Crystal  System  Method  Remark  out-of-plane IR intensity per cell [km/mol]
α-cristobalite SiO2(101) with 4.9 single silanols per nm²  band of the Si-O stretch of OH bonded to Si (mixed with the motion of the slab's own bonds; 2 modes per cell) at the reacting site after the step O-MoCl4* + SiH4 → O-MoHCl3* + SiH3Cl (earlier: MoCl5 binds at O-H and loses Cl as HCl), 1.6 nm² cell  rev-vdW-DF2  not checked against measurements; the product may have lower forms  19
silicon (100)-(2×1) surface with one OH group and one hydrogen atom per dimer and the groups lined up on one side of the row  band of the antisymmetric C-H stretch of CH2 bonded to C and N (mixed with the antisymmetric C-H stretch of CH3 bonded to N; the higher in wavenumber of 2 such; one mode per cell) at the reacting site after the step O-H* + Hf(NEtMe)4 → O-Hf(NEtMe)3* + HNEtMe, computational cell 1.2 nm² in area  r2SCAN+rVV10  not checked against measurements; the product may have lower forms  0.2
a-InGaZnO4 with 6.9 surface OH sites per nm²  band of the O-H stretch of OH bonded to Ga and In (one mode per cell) at the reacting site before the step O-H* + ZnEt2 → O-ZnEt* + C2H6, computational cell 1.2 nm² in area  rev-vdW-DF2  not checked against measurements; one small patch, and a learned potential made the glass  25
(0001) face of beta-Si3N4 carrying 6.0 NH2 sites and 6.0 NH sites per nm²  band of the scissor of NH2 bonded to Hf (mixed with the scissor of NH2 bonded to Hf and Si; 2 modes per cell) at the reacting site after the step N-H* + N-Hf(NH2)3* → (N)2Hf(NH2)2* + NH3 (earlier: HfCl4 binds at N-H and loses Cl as HCl, then NH3 replaces the grafted group's Cl with NH2, releasing HCl (three times)), computational cell 1.5 nm² in area  PBEsol  not checked against measurements; the product may have lower forms  70